Calculated properties

vdW-DF-cx gives CoRh2Nb in P4/mmm, No. 123 an electronic density of states near the Fermi level (within about 0.2 eV) of 0.712 states/eV per atom and an average vF of 4.046 10⁵ m/s.
optB88-vdW gives Ta3Zr3Si4 in Amm2, No. 38 an electronic density of states near the Fermi level (within about 0.2 eV) of 0.333 states/eV per atom.
r²SCAN-L predicts that Al3PAs2 in Immm has an electronic density of states near the Fermi level (within about 0.2 eV) of 0.363 states/eV per atom.
DFT-PBEsol predicts that Fe3PtNi4 in Pmmm (+0.5% uniaxial strain along [100]) has an electronic density of states near the Fermi level (within about 0.2 eV) of 0.880 states/eV per atom, a spin polarisation of the electronic states near the Fermi level of -58.36 %, a maximum spin magnetic moment on a single atom of 2.836 μB, an energy relative to the unstrained structure of 0.229 meV per atom and a stress along the uniaxial loading direction (positive for tension) of 1.492 GPa.
WC gives AlRu6Ni in P4/mmm, No. 123 (with the lattice vectors of NiCu6Al) an electronic density of states near the Fermi level (within about 0.2 eV) of 1.095 states/eV per atom.
DFT-HSE06 gives SrSnZnSb2 in Cmc21 an electronic density of states near the Fermi level (within about 0.2 eV) of 0.077 states/eV per atom.
vdW-DF3-opt2 gives Ag2BaSi in P6_3/mmc, No. 194 an electronic density of states near the Fermi level (within about 0.2 eV) of 0.434 states/eV per atom.
DFT-r2SCAN gives AlIr2Nb in Fm-3m, No. 225 an electronic density of states near the Fermi level (within about 0.2 eV) of 1.348 states/eV per atom and an average vF of 2.395 10⁵ m/s.